First-principles data

| crystal | symmetry | case | method | remark | formation energy [eV per atom] |
|---|---|---|---|---|---|
| Br2 Cu1 F1 V1 | P2/m | - | DFT (LDA) | doubtful: it includes the strain energy of another functional's geometry | -0.98 |
| In1 N4 Sc3 | Cmmm | - | DFT (LDA) | - | -1.74 |
| Co3 Ni2 Pt2 | I4/mmm | - | DFT-PBE | - | -0.03 |
| Bi2 Ge1 S1 Te3 | - | two-dimensional crystal | DFT (LDA) | - | -0.19 |
| Be2 Ge2 Li1 | P4/nmm | - | WC | - | -0.03 |
| Na1 O3 W1 | Pm-3m | - | r²SCAN+D3(BJ) | - | -2.31 |
| Ge1 Mg2 O6 Sn1 | R3 | - | DFT (LDA) | - | -2.47 |
| Ca2 O6 Sb1 Ti1 | P4/mmm | - | DFT-PBE | - | -2.46 |